Calculated properties

At the r²SCAN+rVV10 level, the reaction BH3(g) → BH2* + H* (dissociative adsorption) at the two atoms of one dimer (bare Si and bare Si) on 2×1-reconstructed clean Si(001) (surface cell area 2.36 nm²) (remark: not checked against measurements) shows an E_ads of the unreacted molecule (negative = bound) of -2.19 eV and a reaction energy relative to the separated reactants of -2.15 eV.